r2SCAN+rVV10 with HSE06 band edges gives S on As's site in BaAs2 [Pc] (site 2a at 0.72 0.15 0.25) (remark: further charges may be stable) an E(-1/+1) - E_VBM of 0.55 eV and an E_CBM - E(-1/+1) of 0.27 eV. DFT-HSE06 gives Si on C's site in C [Fd-3m] a net magnetic moment of the defect with charge 0 of 0 μB. r2SCAN with HSE06 band edges gives a selenium-on-zinc antisite in Zn5SeS4 [I-4m2, No. 119] (4e (0, 0, 0.2)) a no. of unpaired electrons for defect charge +2 of 0.00, a no. of unpaired electrons for defect charge +1 of 1, a no. of unpaired electrons for defect charge 0 of 0.00, a no. of unpaired electrons for defect charge -1 of 1 and a no. of unpaired electrons for defect charge -2 of 0.00. DFT-HSE06 predicts that a germanium-on-zinc antisite in kesterite CZGeS (remark: further charges may be stable) has an E(+1/+2) - E_VBM of 0.69 eV, an E_CBM - E(+1/+2) of 1.22 eV, an E(0/+1) - E_VBM of 0.79 eV and an E_CBM - E(0/+1) of 1.11 eV.